| compound | symmetry | system | method | remark | result |
|---|---|---|---|---|---|
| elemental silicon | - | Mg_Si, charge state -2, free-carrier scattering neglected, defect concentration 1 × 10²⁰ cm⁻³ | r2SCAN + T-matrix and Boltzmann transport | this method missed its lab check on dopants that give free carriers | avg. phonon-defect relaxation rate 1/τ_def (f = 1 THz) 0.18 ns⁻¹; avg. phonon-defect relaxation rate 1/τ_def (f = 1.5 THz) 0.96 ns⁻¹; avg. phonon-defect relaxation rate 1/τ_def (f = 2 THz) 3.6 ns⁻¹; avg. phonon-defect relaxation rate 1/τ_def (f = 3 THz) 160 ns⁻¹; avg. phonon-defect relaxation rate 1/τ_def (f = 4 THz) 200 ns⁻¹; avg. phonon-defect relaxation rate 1/τ_def (f = 6 THz) 110 ns⁻¹ |
| aluminium arsenide | - | B_i, charge state +1, free-carrier scattering neglected, defect concentration 1 × 10²⁰ cm⁻³ | r2SCAN + T-matrix and Boltzmann transport | this method missed its lab check on dopants that give free carriers; the defect's scattering is probably a little low | avg. phonon-defect relaxation rate 1/τ_def (f = 0.5 THz) 0.063 ns⁻¹; avg. phonon-defect relaxation rate 1/τ_def (f = 1 THz) 1.6 ns⁻¹; avg. phonon-defect relaxation rate 1/τ_def (f = 1.5 THz) 26 ns⁻¹; avg. phonon-defect relaxation rate 1/τ_def (f = 2 THz) 180 ns⁻¹; avg. phonon-defect relaxation rate 1/τ_def (f = 3 THz) 68 ns⁻¹; avg. phonon-defect relaxation rate 1/τ_def (f = 4 THz) 58 ns⁻¹ |
| 4H-SiC | P63mc | interstitial Fe, 4H polytype, charge -2, no free-carrier scattering, 1e20 defects/cm³ | HSE06 (partly with r2SCAN force constants) + T-matrix and Boltzmann transport | the same calculation in r2SCAN missed its lab check on dopants that give free carriers; the defect's scattering is probably a little low; from a small supercell, whose images affect the defect strongly | avg. phonon-defect relaxation rate 1/τ_def (f = 2 THz) 0.43 ns⁻¹; avg. phonon-defect relaxation rate 1/τ_def (f = 3 THz) 2.6 ns⁻¹; avg. phonon-defect relaxation rate 1/τ_def (f = 4 THz) 11 ns⁻¹; avg. phonon-defect relaxation rate 1/τ_def (f = 6 THz) 120 ns⁻¹; avg. phonon-defect relaxation rate 1/τ_def (f = 8 THz) 160 ns⁻¹; avg. phonon-defect relaxation rate 1/τ_def (f = 12 THz) 88 ns⁻¹ |
| monoclinic gallium sesquioxide | - | Cl_O, 3-fold O site, two of its bonds to octahedral Ga, q = +1, without phonon-carrier scattering, defect density 1e20 cm⁻³ | HSE06 (partly with r2SCAN force constants) + T-matrix and Boltzmann transport | the same calculation in r2SCAN missed its lab check on dopants that give free carriers; the defect's scattering is probably a little low; the longest shear waves are probably too slow | avg. phonon-defect relaxation rate 1/τ_def (f = 1 THz) 0.17 ns⁻¹ |
| magnesium monoxide | - | In_Mg, charge state +1, free-carrier scattering neglected, defect concentration 1 × 10²⁰ cm⁻³ | PBEsol (partly with r2SCAN force constants) + T-matrix and Boltzmann transport | the same calculation in r2SCAN missed its lab check on dopants that give free carriers; the defect's scattering is probably a little low | avg. phonon-defect relaxation rate 1/τ_def (f = 2 THz) 1.6 ns⁻¹; avg. phonon-defect relaxation rate 1/τ_def (f = 3 THz) 13 ns⁻¹; avg. phonon-defect relaxation rate 1/τ_def (f = 4 THz) 110 ns⁻¹; avg. phonon-defect relaxation rate 1/τ_def (f = 6 THz) 120 ns⁻¹; avg. phonon-defect relaxation rate 1/τ_def (f = 8 THz) 52 ns⁻¹; avg. phonon-defect relaxation rate 1/τ_def (f = 12 THz) 150 ns⁻¹ |
| rhombohedral IGZO | R3m, No. 160 | F_i, modeled as ordered, q = -1 defects at 1E20/cm³, no phonon scattering by electrons or holes | HSE06 (partly with r2SCAN force constants) + T-matrix and Boltzmann transport | the same calculation in r2SCAN missed its lab check on dopants that give free carriers; the defect's scattering is probably a little low; the real, disordered material conducts heat much less well | avg. phonon-defect relaxation rate 1/τ_def (f = 0.5 THz) 0.025 ns⁻¹; avg. phonon-defect relaxation rate 1/τ_def (f = 1 THz) 0.42 ns⁻¹; avg. phonon-defect relaxation rate 1/τ_def (f = 1.5 THz) 2.5 ns⁻¹; avg. phonon-defect relaxation rate 1/τ_def (f = 2 THz) 16 ns⁻¹; avg. phonon-defect relaxation rate 1/τ_def (f = 3 THz) 52 ns⁻¹; avg. phonon-defect relaxation rate 1/τ_def (f = 4 THz) 57 ns⁻¹ |
| C | Fd-3m | Zr on C's site, neutral, 1e20 defects/cm³ | r2SCAN + T-matrix and Boltzmann transport | this method missed its lab check | avg. phonon-defect relaxation rate 1/τ_def (f = 4 THz) 8.6 ns⁻¹; avg. phonon-defect relaxation rate 1/τ_def (f = 6 THz) 94 ns⁻¹; avg. phonon-defect relaxation rate 1/τ_def (f = 8 THz) 460 ns⁻¹; avg. phonon-defect relaxation rate 1/τ_def (f = 12 THz) 88 ns⁻¹; avg. phonon-defect relaxation rate 1/τ_def (f = 16 THz) 160 ns⁻¹; avg. phonon-defect relaxation rate 1/τ_def (f = 24 THz) 150 ns⁻¹ |
| bixbyite diindium trioxide | - | P_In, In(C2) site, q = +2, without phonon-carrier scattering, n_def = 1e20 cm⁻³ | PBEsol (partly with r2SCAN force constants) + T-matrix and Boltzmann transport | the same calculation in r2SCAN missed its lab check on dopants that give free carriers; the defect's scattering is probably a little low | avg. phonon-defect relaxation rate 1/τ_def (f = 0.5 THz) 0.38 ns⁻¹; avg. phonon-defect relaxation rate 1/τ_def (f = 1 THz) 6.5 ns⁻¹; avg. phonon-defect relaxation rate 1/τ_def (f = 1.5 THz) 44 ns⁻¹; avg. phonon-defect relaxation rate 1/τ_def (f = 2 THz) 160 ns⁻¹; avg. phonon-defect relaxation rate 1/τ_def (f = 3 THz) 160 ns⁻¹; avg. phonon-defect relaxation rate 1/τ_def (f = 4 THz) 140 ns⁻¹ |
| β-trisilicon tetranitride | P6_3/m, No. 176 | Mn_Si, 1 × 10^20 defects per cm^3, each with charge -2 and 5 unpaired electrons, no phonon scattering by free carriers | HSE06 (partly with r2SCAN force constants) + T-matrix and Boltzmann transport | the same calculation in r2SCAN missed its lab check on dopants that give free carriers; the defect's scattering is probably a little low; leaves out scattering by the defect's spin or reorientation; this method makes the pure crystal's conductivity far too high | avg. phonon-defect relaxation rate 1/τ_def (f = 2 THz) 1.8 ns⁻¹; avg. phonon-defect relaxation rate 1/τ_def (f = 3 THz) 35 ns⁻¹; avg. phonon-defect relaxation rate 1/τ_def (f = 4 THz) 170 ns⁻¹; avg. phonon-defect relaxation rate 1/τ_def (f = 6 THz) 200 ns⁻¹; avg. phonon-defect relaxation rate 1/τ_def (f = 8 THz) 190 ns⁻¹; avg. phonon-defect relaxation rate 1/τ_def (f = 12 THz) 150 ns⁻¹ |
| alpha-aluminum(III) oxide | R-3c, No. 167 | Be_Al, 1×10²⁰ cm⁻³ defects in the -1 charge state, Be displaced from the lattice site on relaxation, without phonon–carrier scattering | PBEsol (partly with r2SCAN force constants) + T-matrix and Boltzmann transport | the same calculation in r2SCAN missed its lab check on dopants that give free carriers; the defect's scattering is probably a little low | avg. phonon-defect relaxation rate 1/τ_def (f = 2 THz) 0.29 ns⁻¹; avg. phonon-defect relaxation rate 1/τ_def (f = 3 THz) 1.6 ns⁻¹; avg. phonon-defect relaxation rate 1/τ_def (f = 4 THz) 6.3 ns⁻¹; avg. phonon-defect relaxation rate 1/τ_def (f = 6 THz) 88 ns⁻¹; avg. phonon-defect relaxation rate 1/τ_def (f = 8 THz) 67 ns⁻¹; avg. phonon-defect relaxation rate 1/τ_def (f = 12 THz) 86 ns⁻¹ |
| wurtzite ZnO | P63mc | Mg on Zn's site, neutral, 1e20 defects/cm³ | PBEsol (partly with r2SCAN force constants) + T-matrix and Boltzmann transport | the same calculation in r2SCAN missed its lab check | avg. phonon-defect relaxation rate 1/τ_def (f = 1.5 THz) 0.42 ns⁻¹; avg. phonon-defect relaxation rate 1/τ_def (f = 2 THz) 1.3 ns⁻¹; avg. phonon-defect relaxation rate 1/τ_def (f = 3 THz) 12 ns⁻¹; avg. phonon-defect relaxation rate 1/τ_def (f = 4 THz) 31 ns⁻¹ |
| aluminium nitride | - | S_N, charge state +1, free-carrier scattering neglected, defect concentration 1 × 10²⁰ cm⁻³ | r2SCAN + T-matrix and Boltzmann transport | this method missed its lab check on dopants that give free carriers; the defect's scattering is probably a little low | avg. phonon-defect relaxation rate 1/τ_def (f = 2 THz) 0.20 ns⁻¹; avg. phonon-defect relaxation rate 1/τ_def (f = 3 THz) 1.5 ns⁻¹; avg. phonon-defect relaxation rate 1/τ_def (f = 4 THz) 9.3 ns⁻¹; avg. phonon-defect relaxation rate 1/τ_def (f = 6 THz) 150 ns⁻¹; avg. phonon-defect relaxation rate 1/τ_def (f = 8 THz) 95 ns⁻¹; avg. phonon-defect relaxation rate 1/τ_def (f = 12 THz) 78 ns⁻¹ |
| BN | F-43m | C on B's site, neutral, 1 unpaired electron, 1e20 defects/cm³ | PBEsol (partly with r2SCAN force constants) + T-matrix and Boltzmann transport | the same calculation in r2SCAN missed its lab check; leaves out scattering by the defect's spin or reorientation | avg. phonon-defect relaxation rate 1/τ_def (f = 3 THz) 0.040 ns⁻¹; avg. phonon-defect relaxation rate 1/τ_def (f = 4 THz) 0.13 ns⁻¹; avg. phonon-defect relaxation rate 1/τ_def (f = 6 THz) 0.76 ns⁻¹; avg. phonon-defect relaxation rate 1/τ_def (f = 8 THz) 2.9 ns⁻¹; avg. phonon-defect relaxation rate 1/τ_def (f = 12 THz) 27 ns⁻¹; avg. phonon-defect relaxation rate 1/τ_def (f = 16 THz) 57 ns⁻¹ |
| germanium | - | Zn_i, charge state 0, 1×10²⁰ defects per cm³ | r2SCAN + T-matrix and Boltzmann transport | this method missed its lab check; sensitive to a small gap between the defect's levels | avg. phonon-defect relaxation rate 1/τ_def (f = 0.5 THz) 0.052 ns⁻¹; avg. phonon-defect relaxation rate 1/τ_def (f = 1 THz) 1.2 ns⁻¹; avg. phonon-defect relaxation rate 1/τ_def (f = 1.5 THz) 41 ns⁻¹; avg. phonon-defect relaxation rate 1/τ_def (f = 2 THz) 79 ns⁻¹; avg. phonon-defect relaxation rate 1/τ_def (f = 3 THz) 45 ns⁻¹; avg. phonon-defect relaxation rate 1/τ_def (f = 4 THz) 81 ns⁻¹ |
| monoclinic hafnium(IV) oxide | - | Fe_Hf, 1 × 10^20 defects per cm^3, each with charge -1 and 5 unpaired electrons, no phonon scattering by free carriers | r2SCAN + T-matrix and Boltzmann transport | this method missed its lab check on dopants that give free carriers; the defect's scattering is probably a little low; leaves out scattering by the defect's spin or reorientation; the host's anharmonic force constants fit less well than usual | avg. phonon-defect relaxation rate 1/τ_def (f = 1.5 THz) 3.3 ns⁻¹; avg. phonon-defect relaxation rate 1/τ_def (f = 2 THz) 12 ns⁻¹; avg. phonon-defect relaxation rate 1/τ_def (f = 3 THz) 31 ns⁻¹; avg. phonon-defect relaxation rate 1/τ_def (f = 4 THz) 36 ns⁻¹; avg. phonon-defect relaxation rate 1/τ_def (f = 6 THz) 41 ns⁻¹; avg. phonon-defect relaxation rate 1/τ_def (f = 8 THz) 76 ns⁻¹ |
| indium monoarsenide | - | vacant As lattice site, charge state +3, free-carrier scattering neglected, defect concentration 1 × 10²⁰ cm⁻³ | HSE06 (partly with r2SCAN force constants) + T-matrix and Boltzmann transport | the same calculation in r2SCAN missed its lab check on dopants that give free carriers; the defect's scattering is probably a little low; a lower structure may have been missed; this charge state may not be the stable one | avg. phonon-defect relaxation rate 1/τ_def (f = 0.5 THz) 0.84 ns⁻¹; avg. phonon-defect relaxation rate 1/τ_def (f = 1 THz) 26 ns⁻¹; avg. phonon-defect relaxation rate 1/τ_def (f = 1.5 THz) 110 ns⁻¹; avg. phonon-defect relaxation rate 1/τ_def (f = 2 THz) 100 ns⁻¹ |